single Co adatom on the Cu(111) surface whose outermost layer is one-quarter In
functional: transition-state theory on PBEsol with r²SCAN+rVV10's prefactor
remark: not checked against measurements; the added element's arrangement is assumed; the prefactor is assumed, and may be tenfold off
adatom-surface atom exchange rate per path at 25 °C: 0.011 s⁻¹
adatom-surface atom exchange rate per path at 100 °C: 8.6 s⁻¹
adatom-surface atom exchange rate per path at 250 °C: 18000 s⁻¹
adatom-surface atom exchange rate per path at 400 °C: 1.2e+06 s⁻¹

H2 adsorbed on Mo(110) precovered with 10.7 F per nm², 1.12 nm² cell
functional: rev-vdW-DF2
remark: an adsorbed state may be short-lived; the layer has a lower arrangement that the search missed
nearest-neighbour H_ads–Mo_surf distance: 1.95 Å
d_H–H of the adsorbed species: 0.84 Å